a-Ta2O5 functionalized with OH at 4.7 groups/nm², surface O atom (bonded to H and Ta; donating an H bond to O; 1.2 Å below the surface's top heavy atom; one of 3 alike) by PBEsol ΔSCF on r2SCAN+rVV10 geometries (remark: its lab check passed, but had no case like this; one small patch, and a learned potential made the glass; the surface is metastable, as it has a lower form) => core-level O 1s binding energy (from the vacuum level, calibrated to one measured line) 535.56 eV, core-level O 1s binding-energy shift (relative to the substrate's own line) 0.22 eV
aqueous-phase reaction between Si(CH3)2(OSiH3)2 and HF forming SiF(CH3)2(OSiH3) and SiH3(OH), pure water as a continuum only, non-dissociated solutes at 1 mol/L by LC-ωPBE-D3(BJ)/SMD//B3LYP-D4 (remark: checked against only a few measurements; the continuum hydrates HF too weakly) => Gibbs energy of reaction at 25 °C -29.4 kJ/mol